{"compound": "ordered Hf0.5Zr0.5O2", "space_group": "Pc", "system": "pair made of the H interstitial and Al on the Zr site, net spin moment: 1 μB for charge -1, 0 μB for charge -2, metastable defect configuration for charge -2", "method": "HISS", "remark": "one charge is never the lowest (negative U); such values missed their lab check", "relaxation energy (charge -1, from the geometry of charge -2) [eV]": 1.09, "Huang Rhys factor (charge -1, from the geometry of charge -2)": 36, "effective phonon energy (charge -1, along the -1/-2 configuration coordinate) [meV]": 25, "effective phonon energy (charge -2, along the -1/-2 configuration coordinate) [meV]": 30}
{"compound": "β-silicon nitride", "system": "pair made of the H interstitial and Ge on the Si site, net spin moment: 1 μB for charge -2, 0 μB for charge -3, metastable defect configuration for charge -2", "method": "DD-r²SCAN", "remark": "it has rearranged away from the named sites; one charge is never the lowest (negative U); the pair isn't bound at some charges; such values missed their lab check", "relaxation energy (charge -2, from the geometry of charge -3) [eV]": 1.48, "Huang Rhys factor (charge -2, from the geometry of charge -3)": 40, "effective phonon energy (charge -2, along the -2/-3 configuration coordinate) [meV]": 33, "relaxation energy (charge -3, from the geometry of charge -2) [eV]": 1.61, "Huang Rhys factor (charge -3, from the geometry of charge -2)": 47, "effective phonon energy (charge -3, along the -2/-3 configuration coordinate) [meV]": 31}
{"compound": "bromellite (beryllium oxide)", "system": "O vacancy, μ_tot(q = -1) = 1 μB, μ_tot(q = -2) = 0 μB", "method": "r²SCAN", "remark": "one charge is never the lowest (negative U); such values missed their lab check", "relaxation energy (charge -1, from the geometry of charge -2) [eV]": 1.88, "Huang Rhys factor (charge -1, from the geometry of charge -2)": 29, "effective phonon energy (charge -1, along the -1/-2 configuration coordinate) [meV]": 57, "relaxation energy (charge -2, from the geometry of charge -1) [eV]": 1.99, "Huang Rhys factor (charge -2, from the geometry of charge -1)": 31, "effective phonon energy (charge -2, along the -1/-2 configuration coordinate) [meV]": 57}
{"compound": "cassiterite (tin dioxide)", "system": "Ag on the Sn site, μ_tot(q = -1) = 2 μB, μ_tot(q = -2) = 1 μB", "method": "r²SCAN", "remark": "one charge would lose its carrier to a band; such values missed their lab check", "relaxation energy (charge -1, from the geometry of charge -2) [eV]": 0.75, "Huang Rhys factor (charge -1, from the geometry of charge -2)": 13, "effective phonon energy (charge -1, along the -1/-2 configuration coordinate) [meV]": 48, "effective phonon energy (charge -2, along the -1/-2 configuration coordinate) [meV]": 46, "emission width at 0 K (hole capture at charge -2) [eV]": 0.48}
{"compound": "cubic diamond (carbon)", "system": "pair made of the H interstitial and a substitutional As impurity, net spin moment: 1 μB for charge +1, 0 μB for charge 0, metastable defect configuration for charge 0", "method": "HSE", "remark": "the pair isn't bound at some charges; such values missed their lab check", "relaxation energy (charge +1, from the geometry of charge 0) [eV]": 0.23, "Huang Rhys factor (charge +1, from the geometry of charge 0)": 2.3, "effective phonon energy (charge +1, along the +1/0 configuration coordinate) [meV]": 98, "relaxation energy (charge 0, from the geometry of charge +1) [eV]": 0.25, "Huang Rhys factor (charge 0, from the geometry of charge +1)": 2.7, "effective phonon energy (charge 0, along the +1/0 configuration coordinate) [meV]": 91}
{"compound": "wurtzite aluminum nitride", "space_group": "P6_3mc", "system": "Pt on the Al site, μ_tot(q = +1) = 2 μB, μ_tot(q = 0) = 3 μB", "method": "HSE", "remark": "such values missed their lab check", "relaxation energy (charge +1, from the geometry of charge 0) [eV]": 0.74, "Huang Rhys factor (charge +1, from the geometry of charge 0)": 28, "effective phonon energy (charge +1, along the +1/0 configuration coordinate) [meV]": 21, "relaxation energy (charge 0, from the geometry of charge +1) [eV]": 0.89, "Huang Rhys factor (charge 0, from the geometry of charge +1)": 32, "effective phonon energy (charge 0, along the +1/0 configuration coordinate) [meV]": 23}
{"compound": "4H-silicon carbide", "system": "pair made of a C vacancy and Al on the Si site, on a hexagonal C lattice site and a quasi-cubic Si lattice site, total spin moment 1 μB in the 0 charge state and 0 μB in the -1 charge state", "method": "DD-r²SCAN", "remark": "the spin is unsure; a lower electronic state was found; such values missed their lab check", "relaxation energy (charge 0, from the geometry of charge -1) [eV]": 0.61, "Huang Rhys factor (charge 0, from the geometry of charge -1)": 15, "effective phonon energy (charge 0, along the 0/-1 configuration coordinate) [meV]": 37, "relaxation energy (charge -1, from the geometry of charge 0) [eV]": 0.49, "Huang Rhys factor (charge -1, from the geometry of charge 0)": 11, "effective phonon energy (charge -1, along the 0/-1 configuration coordinate) [meV]": 38}
{"compound": "beta-gallium oxide", "space_group": "C2/m", "system": "Se on the O site, O site in a shell of 4 Ga, mean radius 2.01 Å, charge states +4 and +3 with net moments of 0 μB and 1 μB respectively, the +3 state being metastable", "method": "r²SCAN", "remark": "it has rearranged away from the named sites; one charge is never the lowest (negative U); an unsure charge correction; from an extrapolated curve; such values missed their lab check", "relaxation energy (charge +3, from the geometry of charge +4) [eV]": 1.90, "Huang Rhys factor (charge +3, from the geometry of charge +4)": 48}
{"compound": "silicon-I", "system": "pair made of a substitutional Sb impurity and a substitutional As impurity, μ_tot(q = +2) = 0 μB, μ_tot(q = +1) = 1 μB", "method": "HSE", "remark": "the pair isn't bound at some charges; such values missed their lab check", "relaxation energy (charge +2, from the geometry of charge +1) [eV]": 0.09, "Huang Rhys factor (charge +2, from the geometry of charge +1)": 3.7, "effective phonon energy (charge +2, along the +2/+1 configuration coordinate) [meV]": 24, "relaxation energy (charge +1, from the geometry of charge +2) [eV]": 0.05, "Huang Rhys factor (charge +1, from the geometry of charge +2)": 2.7, "effective phonon energy (charge +1, along the +2/+1 configuration coordinate) [meV]": 18}
{"compound": "hexagonal gallium nitride", "system": "pair made of the H interstitial and S on the N site, net spin moment: 1 μB for charge +1, 0 μB for charge 0, metastable defect configuration for charge +1", "method": "DD-r²SCAN", "remark": "one charge is never the lowest (negative U); the pair isn't bound at some charges; such values missed their lab check", "relaxation energy (charge +1, from the geometry of charge 0) [eV]": 0.82, "Huang Rhys factor (charge +1, from the geometry of charge 0)": 19, "effective phonon energy (charge +1, along the +1/0 configuration coordinate) [meV]": 39, "relaxation energy (charge 0, from the geometry of charge +1) [eV]": 1.14, "Huang Rhys factor (charge 0, from the geometry of charge +1)": 21, "effective phonon energy (charge 0, along the +1/0 configuration coordinate) [meV]": 51}
{"compound": "bixbyite indium oxide", "system": "pair made of an In vacancy and Mo on the In site, 6-fold O-coordinated In site (mean distance 2.19 Å) and 6-fold O-coordinated In site (mean distance 2.19 Å), total magnetic moment 0 μB for q = +2 and 1 μB for q = +1, metastable configuration for q = +1", "method": "r²SCAN", "remark": "one charge is never the lowest (negative U); from an extrapolated curve; such values missed their lab check", "relaxation energy (charge +1, from the geometry of charge +2) [eV]": 0.83, "Huang Rhys factor (charge +1, from the geometry of charge +2)": 21}
{"compound": "alpha-alumina", "system": "pair made of an O vacancy and N on the O site, net spin moment: 1 μB for charge +2, 0 μB for charge +1, metastable defect configuration for charge +2", "method": "DD-r²SCAN", "remark": "such values missed their lab check", "relaxation energy (charge +2, from the geometry of charge +1) [eV]": 1.61, "Huang Rhys factor (charge +2, from the geometry of charge +1)": 24, "effective phonon energy (charge +2, along the +2/+1 configuration coordinate) [meV]": 59, "relaxation energy (charge +1, from the geometry of charge +2) [eV]": 1.66, "Huang Rhys factor (charge +1, from the geometry of charge +2)": 24, "effective phonon energy (charge +1, along the +2/+1 configuration coordinate) [meV]": 64}
{"compound": "monoclinic hafnium oxide", "space_group": "P2_1/c", "system": "pair made of In on the Hf site and F on the O site, on O bonded to 3 Hf at 2.08 Å on average, magnetization 1 μB per cell at charge -1 and 0 μB per cell at charge -2", "method": "DD-r²SCAN", "remark": "one charge is never the lowest (negative U); it has rearranged away from the named sites; such values missed their lab check", "relaxation energy (charge -1, from the geometry of charge -2) [eV]": 2.30}
{"compound": "alpha-quartz SiO2", "space_group": "P3221", "system": "Al on Si's site next to a vacancy of O, net spin 1 μB at charge 0 and 0 μB at charge -1", "method": "r²SCAN", "remark": "one charge is never the lowest (negative U); such values missed their lab check", "relaxation energy (charge 0, from the geometry of charge -1) [eV]": 1.62, "Huang Rhys factor (charge 0, from the geometry of charge -1)": 41, "effective phonon energy (charge 0, along the 0/-1 configuration coordinate) [meV]": 34, "relaxation energy (charge -1, from the geometry of charge 0) [eV]": 2.11, "Huang Rhys factor (charge -1, from the geometry of charge 0)": 37, "effective phonon energy (charge -1, along the 0/-1 configuration coordinate) [meV]": 52}
{"compound": "diamond-cubic germanium", "system": "substitutional Sr impurity", "method": "HSE", "remark": "an unsure finite-size correction; not converged with the cell's size; a charge may not be stable; unreliable, as a larger cell changes the relaxation energy greatly; this method missed its lab check on levels", "relaxation energy (electron capture at charge -1) [eV]": 0.31}
{"compound": "cubic boron arsenide", "space_group": "F-43m", "system": "Sc on the B site, μ_tot(q = +1) = 1 μB, μ_tot(q = 0) = 0 μB", "method": "HISS", "remark": "it has rearranged away from the named sites; such values missed their lab check", "relaxation energy (charge 0, from the geometry of charge +1) [eV]": 0.45}
{"compound": "HfSiO4", "space_group": "I41/amd", "system": "Co on Hf's site, net spin 6 μB at charge +1 and 5 μB at charge 0", "method": "HSE", "remark": "the same atoms are lower as another defect; the spin is unsure; from an extrapolated curve; such values missed their lab check", "relaxation energy (charge +1, from the geometry of charge 0) [eV]": 1.06, "Huang Rhys factor (charge +1, from the geometry of charge 0)": 30}
{"compound": "InGaZnO4 (IGZO)", "space_group": "P2/m", "system": "pair made of Li on the Zn site and F on the O site, ordered cation arrangement, at the O site with 3 In and 1 Zn nearest neighbours, mean distance 2.12 Å, net magnetization 1 μB in charge state +1 and 0 μB in charge state 0, metastable structure in charge state +1", "method": "HISS", "remark": "from an extrapolated curve; such values missed their lab check", "relaxation energy (charge +1, from the geometry of charge 0) [eV]": 1.19, "Huang Rhys factor (charge +1, from the geometry of charge 0)": 34}
{"compound": "rutile titanium dioxide", "system": "Ni on the Ti site, μ_tot(q = 0) = 0 μB, μ_tot(q = -1) = 1 μB", "method": "r²SCAN", "remark": "the same atoms are lower as another defect; the spin is unsure; a lower electronic state was found; depends on the cell's size; such values missed their lab check", "relaxation energy (charge 0, from the geometry of charge -1) [eV]": 0.81, "Huang Rhys factor (charge 0, from the geometry of charge -1)": 20, "effective phonon energy (charge 0, along the 0/-1 configuration coordinate) [meV]": 32, "relaxation energy (charge -1, from the geometry of charge 0) [eV]": 0.85, "Huang Rhys factor (charge -1, from the geometry of charge 0)": 20, "effective phonon energy (charge -1, along the 0/-1 configuration coordinate) [meV]": 34}
{"compound": "cubic cadmium telluride", "system": "Os on the Cd site, μ_tot(q = 0) = 2 μB, μ_tot(q = -1) = 3 μB", "method": "HSE", "remark": "the spin is unsure; a lower electronic state was found; such values missed their lab check", "relaxation energy (charge 0, from the geometry of charge -1) [eV]": 0.21, "Huang Rhys factor (charge 0, from the geometry of charge -1)": 23, "effective phonon energy (charge 0, along the 0/-1 configuration coordinate) [meV]": 8, "relaxation energy (charge -1, from the geometry of charge 0) [eV]": 0.22, "Huang Rhys factor (charge -1, from the geometry of charge 0)": 23, "effective phonon energy (charge -1, along the 0/-1 configuration coordinate) [meV]": 9}
{"compound": "cubic zinc selenide", "system": "Sn on the Zn site, μ_tot(q = +2) = 0 μB, μ_tot(q = +1) = 1 μB", "method": "HISS", "remark": "such values missed their lab check", "relaxation energy (charge +2, from the geometry of charge +1) [eV]": 0.58, "Huang Rhys factor (charge +2, from the geometry of charge +1)": 25, "effective phonon energy (charge +2, along the +2/+1 configuration coordinate) [meV]": 23, "relaxation energy (charge +1, from the geometry of charge +2) [eV]": 0.60, "Huang Rhys factor (charge +1, from the geometry of charge +2)": 28, "effective phonon energy (charge +1, along the +2/+1 configuration coordinate) [meV]": 21}
{"compound": "wurtzite zinc oxide", "system": "pair made of a Zn vacancy and N on the O site, net spin moment: 2 μB for charge +1, 1 μB for charge 0, metastable defect configuration for charge +1", "method": "HISS", "remark": "one charge is never the lowest (negative U); from an extrapolated curve; such values missed their lab check", "relaxation energy (charge 0, from the geometry of charge +1) [eV]": 1.69, "Huang Rhys factor (charge 0, from the geometry of charge +1)": 44}
{"compound": "antiferrodistortive strontium titanate", "system": "Cr on the Ti site, μ_tot(q = 0) = 2 μB, μ_tot(q = -1) = 3 μB", "method": "r²SCAN", "remark": "depends on the cell's size; may include a distortion of the host itself; such values missed their lab check", "relaxation energy (charge 0, from the geometry of charge -1) [eV]": 0.83, "Huang Rhys factor (charge 0, from the geometry of charge -1)": 22, "effective phonon energy (charge 0, along the 0/-1 configuration coordinate) [meV]": 28, "relaxation energy (charge -1, from the geometry of charge 0) [eV]": 0.93, "Huang Rhys factor (charge -1, from the geometry of charge 0)": 24, "effective phonon energy (charge -1, along the 0/-1 configuration coordinate) [meV]": 30}
{"compound": "A-lanthanum oxide", "system": "Bi on the La site, μ_tot(q = -1) = 1 μB, μ_tot(q = -2) = 0 μB", "method": "HSE", "remark": "one charge is never the lowest (negative U); the same atoms are lower as another defect; such values missed their lab check", "relaxation energy (charge -1, from the geometry of charge -2) [eV]": 1.12, "Huang Rhys factor (charge -1, from the geometry of charge -2)": 56, "effective phonon energy (charge -1, along the -1/-2 configuration coordinate) [meV]": 16, "relaxation energy (charge -2, from the geometry of charge -1) [eV]": 1.20, "Huang Rhys factor (charge -2, from the geometry of charge -1)": 50, "effective phonon energy (charge -2, along the -1/-2 configuration coordinate) [meV]": 20}
{"compound": "bixbyite yttrium oxide", "system": "Co on the Y site, Y site in a shell of 6 O, mean radius 2.28 Å, charge states +1 and 0 with net moments of 3 μB and 4 μB respectively, the +1 state being metastable", "method": "HISS", "remark": "the same atoms are lower as another defect; such values missed their lab check", "relaxation energy (charge +1, from the geometry of charge 0) [eV]": 0.94, "Huang Rhys factor (charge +1, from the geometry of charge 0)": 23, "effective phonon energy (charge +1, along the +1/0 configuration coordinate) [meV]": 34, "relaxation energy (charge 0, from the geometry of charge +1) [eV]": 1.29, "Huang Rhys factor (charge 0, from the geometry of charge +1)": 35, "effective phonon energy (charge 0, along the +1/0 configuration coordinate) [meV]": 32}
{"compound": "orthorhombic Sb2Se3", "space_group": "Pnma", "system": "Au on Sb's site, on the 4c site with 6 Se neighbours at a mean 2.95 Å", "method": "DD-RSH-CAM", "remark": "a charge may not be stable; unreliable, as a larger cell changes the relaxation energy greatly", "relaxation energy (electron capture at charge -1) [eV]": 0.40, "mean phonon energy (electron capture at charge -1) [meV]": 12}
{"compound": "MgO", "space_group": "Fm-3m", "system": "Pt on Mg's site, net spin 0 μB at charge +2 and 1 μB at charge +1", "method": "r²SCAN", "remark": "such values missed their lab check", "relaxation energy (charge +2, from the geometry of charge +1) [eV]": 1.57, "Huang Rhys factor (charge +2, from the geometry of charge +1)": 22, "effective phonon energy (charge +2, along the +2/+1 configuration coordinate) [meV]": 68, "relaxation energy (charge +1, from the geometry of charge +2) [eV]": 1.68, "Huang Rhys factor (charge +1, from the geometry of charge +2)": 25, "effective phonon energy (charge +1, along the +2/+1 configuration coordinate) [meV]": 64}
{"compound": "ordered Ga0.875Al0.125As", "space_group": "F-43m", "system": "Ir on the Al site, alloy with an ordered atomic arrangement", "method": "r²SCAN with HSE06 band edges", "remark": "a lower state may be missing; unreliable, as a larger cell changes the relaxation energy greatly", "relaxation energy (electron capture at charge +1) [eV]": 0.19, "mean phonon energy (electron capture at charge +1) [meV]": 21}
{"compound": "quartz-type germanium dioxide", "system": "S on the O site, μ_tot(q = +1) = 1 μB, μ_tot(q = 0) = 0 μB", "method": "r²SCAN", "remark": "the same atoms are lower as another defect; such values missed their lab check", "relaxation energy (charge +1, from the geometry of charge 0) [eV]": 0.78, "Huang Rhys factor (charge +1, from the geometry of charge 0)": 21, "effective phonon energy (charge +1, along the +1/0 configuration coordinate) [meV]": 28, "relaxation energy (charge 0, from the geometry of charge +1) [eV]": 0.91, "Huang Rhys factor (charge 0, from the geometry of charge +1)": 23, "effective phonon energy (charge 0, along the +1/0 configuration coordinate) [meV]": 32}
{"compound": "zinc-blende GaP", "space_group": "F-43m", "system": "Ir on Ga's site, net spin 0 μB at charge +2 and 1 μB at charge +1", "method": "HISS", "remark": "such values missed their lab check", "relaxation energy (charge +2, from the geometry of charge +1) [eV]": 0.21, "Huang Rhys factor (charge +2, from the geometry of charge +1)": 10, "effective phonon energy (charge +2, along the +2/+1 configuration coordinate) [meV]": 18, "relaxation energy (charge +1, from the geometry of charge +2) [eV]": 0.22, "Huang Rhys factor (charge +1, from the geometry of charge +2)": 11, "effective phonon energy (charge +1, along the +2/+1 configuration coordinate) [meV]": 20}
{"compound": "alpha-germanium selenide", "space_group": "Pnma", "system": "Ru interstitial", "method": "r²SCAN+rVV10 with HSE06 band edges", "remark": "a lower state may be missing; a charge may not be stable; unreliable, as a larger cell changes the relaxation energy greatly", "relaxation energy (hole capture at charge -1) [eV]": 0.26}
{"compound": "c-boron nitride", "system": "Cu on the B site, μ_tot(q = -1) = 1 μB, μ_tot(q = -2) = 0 μB", "method": "DD-r²SCAN", "remark": "such values missed their lab check", "relaxation energy (charge -1, from the geometry of charge -2) [eV]": 0.45, "Huang Rhys factor (charge -1, from the geometry of charge -2)": 3.6, "effective phonon energy (charge -1, along the -1/-2 configuration coordinate) [meV]": 112, "relaxation energy (charge -2, from the geometry of charge -1) [eV]": 0.45, "Huang Rhys factor (charge -2, from the geometry of charge -1)": 3.6, "effective phonon energy (charge -2, along the -1/-2 configuration coordinate) [meV]": 112}